Simulation summary

When PdF4 (I41md) is calculated with RPBE, the computed largest energy gap near the Fermi level is 0.827 eV and the computed HOMO-LUMO energy gap ΔE<sub>HL</sub> is 0.827 eV.